Calculated properties

amorphous SiO2 with a surface OH density of 4.1 nm⁻², band of the symmetric N-C stretch of CH3 bonded to N (one mode per cell) at the reacting site before the step O-H* + (O)2Hf(C5H5)(NMe2)* → (O)3Hf(C5H5)* + HNMe2 (earlier: HfCp(NMe2)3 binds at O-H and loses NMe2 as HNMe2, then the grafted group loses NMe2 as HNMe2 to another O-H), 1.5 nm² cell / DFT (PBEsol) (remark: not checked against measurements; one small patch, and a learned potential made the glass; rough, from few k-points) / IR intensity per cell summed over both in-plane directions 230 km/mol
otherwise H-terminated Si(111), band of the scissor of SiH2 bonded to Cl and Si (one mode per cell) at the reacting site after the step SiH2Cl2(g) → SiH2Cl* + Cl* (at two neighbouring top atoms (bare Si and bare Si)), 1.2 nm² cell / DFT (PBEsol) (remark: not checked against measurements; the product may have lower forms) / infrared band strength per cell for out-of-plane polarisation 8.5 km/mol
uncovered (110) face of molybdenum, band of the rock of CH3 bonded to Mo and Si (mixed with the rock of CH3 bonded to Si; the highest in wavenumber of 3 such; one mode per cell) at the reacting site after the step SiMe3(NMe2) → SiMe3* + NMe2*, 1.1 nm² cell / r2SCAN+rVV10 (remark: not checked against measurements; the product may have lower forms) / infrared band strength per cell for out-of-plane polarisation 23 km/mol
amorphous Al2O3 with 7.2 OH per nm², band of the bend of OH bonded to Al and Hf (one mode per cell) at the reacting site after the step O-H* + HfCl4 → O-HfCl3* + HCl, 1.1 nm² cell / r2SCAN+rVV10 (remark: not checked against measurements; one small patch, and a learned potential made the glass; other bonds also changed, which the equation doesn't show; the product may have lower forms) / infrared band strength per cell for out-of-plane polarisation 42 km/mol
β-Si3N4(0001) with 6.0 NH2 and 6.0 NH per nm², band of the Mo-N stretch of N bonded to Mo and Si (mixed with the Si-N stretch of N bonded to Mo and Si; twist of NH2 bonded to two Si; one mode per cell) at the reacting site after the step N-MoF5* + NH3 → N-MoF4(NH2)* + HF (earlier: MoF6 binds at N-H and loses F as HF; one surface proton had also moved), 1.5 nm² cell / DFT (PBEsol) (remark: not checked against measurements; the product may have lower forms) / infrared band strength per cell for out-of-plane polarisation 170 km/mol
bare Ru(0001), band of the Zn-C stretch of CH2 bonded to C and Zn (one mode per cell) at the reacting site before the step ZnEt* → Zn* + Et* (earlier: ZnEt2 dissociates at its bond to Et), 1.0 nm² cell / DFT (PBEsol) (remark: not checked against measurements) / infrared band strength per cell for out-of-plane polarisation 4.2 km/mol
amorphous InGaZnO4 with 6.9 OH per nm², band of the Ga-O stretch of OH bonded to Ga and In (one mode per cell) at the reacting site after the step O-MoO2Cl* + H2O → O-MoO2(OH)* + HCl (earlier: MoO2Cl2 binds at O-H and loses Cl as HCl), 1.2 nm² cell / DFT (PBEsol) (remark: not checked against measurements; one small patch, and a learned potential made the glass; the product may have lower forms; rough, from few k-points) / IR intensity per cell summed over both in-plane directions 130 km/mol
hydroxylated monoclinic HfO2(001) (bridging OH density 7.6 nm⁻²), band of the antisymmetric Hf-O stretch of O bonded to two Hf and Mo (mixed with the antisymmetric Mo-O stretch of O bonded to two Hf and Mo; the higher in wavenumber of 2 such; one mode per cell) at the reacting site after the step O-H* + O-MoO2Cl* → (O)2MoO2* + HCl (earlier: MoO2Cl2 binds at O-H and loses Cl as HCl), 1.1 nm² cell / rev-vdW-DF2 (remark: not checked against measurements; the product may have lower forms) / infrared band strength per cell for out-of-plane polarisation 2.7 km/mol
(2×2)-O/Ir(111), 0.25 ML in fcc hollow sites, band of the antisymmetric C-H stretch of CH3 bonded to C (2 modes per cell) at the reacting site after the step Ru(EtCp)2 → C14H17Ru* + H* (Ru(EtCp)2 dissociates at a C-H bond of an ethyl's CH3), 1.0 nm² cell / r2SCAN+rVV10 (remark: not checked against measurements; the product may have lower forms) / infrared band strength per cell for out-of-plane polarisation 3.0 km/mol